With r2SCAN, we obtain for Zr₃Ir₂Cu (Cmmm) a d_max from Cu to its first coordination shell of 2.836 angstrom.

With PBEsol+D3(BJ), we obtain for C₉H₅N (P-1) a computed smallest direct gap of 2.974 eV.